Simulation summary

formula	symmetry	functional	density [g cm⁻³]	average distance from each atom to its closest neighbor [Å]	cell length a [Å]	lattice parameter b [Å]	c [Å]	average distance d_avg from Al to the 12 nearest atoms [Å]
Zn₉AlGa₂	No. 2	DFT (PBEsol)	6.991	2.621	5.443	6.194	6.212	2.759